DFT results

Formula	Space group	Case	Method	Result
HfTiRuRh	P4mm	99Ru Mössbauer spectrum	DFT-r2SCAN	isomer shift against Ru metal (Ru) -0.05 mm/s; quadrupole coupling (Ru) 0.00 mm/s; field gradient Vzz (Ru) 0.045 ×10²¹ V/m²; field gradient's asymmetry (Ru) 0.00
CuAl	I4<sub>1</sub>/amd, No. 141	-	DFT-r2SCAN	unscreened plasma energy of free electrons 8.00 eV; least unscreened plasma energy over polarisations 7.47 eV; lowest plasmon 16.78 eV; plasmonic quality −ε1/ε2 at 633 nm 1.4; sunlight absorbed by an opaque piece 23 %; daylight through a 10 nm film 24 %